DFT results

* chalcopyrite zinc tin phosphide: LDA (remark: the highest polar mode's) TO(Γ) frequency 358 cm^-1